When adsorbed layer of Al atoms on Mo(110) (1.12 nm² of surface per periodic cell) is calculated with rev-vdW-DF2, the Φ(θ = 0.9 nm⁻²) is 4.67 eV, the average net Bader charge on each adsorbate at 0.9 nm^-2 is 0.47 e, the Φ(θ = 10.7 nm⁻²) is 4.44 eV, the average net Bader charge on each adsorbate at 10.7 nm^-2 is 0.27 e, the Φ(θ = 12.5 nm⁻²) is 4.50 eV and the average net Bader charge on each adsorbate at 12.5 nm^-2 is 0.24 e.